Calculated properties

r2SCAN gives AlMg/HfO2 (remark: a learned potential made the glass; this method failed a lab check: effective work function on HfO₂) an EWF of 3.433 eV.

r2SCAN gives crystalline Ti on amorphous Al2O3 with 4.5 O/nm² between them (remark: a learned potential made the glass; this method failed its lab check) an EWF of 3.673 eV.

r2SCAN predicts that crystalline W3HfN4/Al2O3, interfacial oxygen 4.5 nm⁻² (remark: a learned potential made the glass; this method failed its lab check) has an EWF of 5.082 eV.

r2SCAN predicts that largely disordered MgTc on amorphous Al2O3 with 2 O/nm² between them (remark: a learned potential made the glass; this method failed its lab check) has an EWF of 3.978 eV.

r2SCAN predicts that Ru3In/ZrO2 (remark: a learned potential made the glass; this method failed a lab check: effective work function on HfO₂) has an EWF of 4.213 eV.

r2SCAN predicts that crystalline W3VN4/HfO2, interfacial oxygen 2 nm⁻² (remark: a learned potential made the glass; this method failed its lab check) has an EWF of 4.315 eV.

r2SCAN predicts that crystalline NiPt/ZrO2, interfacial oxygen 4.5 nm⁻² (remark: a learned potential made the glass; this method failed its lab check) has an EWF of 5.240 eV.

r2SCAN predicts that crystalline Ta3W on amorphous ZrO2 with 2 O/nm² between them (remark: a learned potential made the glass; this method failed its lab check) has an EWF of 3.699 eV.

r2SCAN gives crystalline Nb3MoC4 on amorphous HfO2 (remark: a learned potential made the glass; this method failed its lab check) an EWF of 4.227 eV.

r2SCAN gives Cd3Mn/Al2O3 (remark: a learned potential made the glass; this method failed a lab check: effective work function on HfO₂) an EWF of 3.840 eV.

r2SCAN gives largely disordered W3La/ZrO2 (remark: a learned potential made the glass; this method failed its lab check) an EWF of 3.616 eV.

r2SCAN gives crystalline Nb3W/ZrO2, interfacial oxygen 2 nm⁻² (remark: a learned potential made the glass; this method failed its lab check) an EWF of 3.691 eV.

r2SCAN gives crystalline RhRu on amorphous Al2O3 (remark: a learned potential made the glass; this method failed its lab check) an EWF of 5.005 eV.

r2SCAN predicts that PbPt/HfO2 (remark: a learned potential made the glass; this method failed a lab check: effective work function on HfO₂) has an EWF of 4.227 eV.

r2SCAN predicts that crystalline W on amorphous HfO2 with 4.5 O/nm² between them (remark: a learned potential made the glass; this method failed its lab check) has an EWF of 4.083 eV.

r2SCAN gives largely disordered Sc3Tl/HfO2 (remark: a learned potential made the glass; this method failed its lab check) an EWF of 3.448 eV.

r2SCAN gives crystalline Mo3Y on amorphous ZrO2 (remark: a learned potential made the glass; this method failed its lab check) an EWF of 3.365 eV.

r2SCAN predicts that W3Mn on amorphous Al2O3 (remark: a learned potential made the glass; this method failed a lab check: effective work function on HfO₂) has an EWF of 4.041 eV.

r2SCAN predicts that largely disordered PtY/ZrO2 (remark: a learned potential made the glass; this method failed its lab check) has an EWF of 3.467 eV.

r2SCAN predicts that IrRe/Al2O3 (remark: a learned potential made the glass; this method failed a lab check: effective work function on HfO₂) has an EWF of 4.771 eV.

r2SCAN gives largely disordered Sr3Pt/HfO2, interfacial oxygen 2 nm⁻² (remark: a learned potential made the glass; this method failed its lab check) an EWF of 3.333 eV.

r2SCAN predicts that crystalline WAlN2/HfO2, interfacial oxygen 2 nm⁻² (remark: a learned potential made the glass; this method failed its lab check) has an EWF of 3.941 eV.

r2SCAN gives largely disordered PbTa/ZrO2, interfacial oxygen 7 nm⁻² (remark: a learned potential made the glass; this method failed its lab check) an EWF of 4.217 eV.

r2SCAN predicts that crystalline HfAlC2 on amorphous HfO2 with 2 O/nm² between them (remark: a learned potential made the glass; this method failed its lab check) has an EWF of 3.448 eV.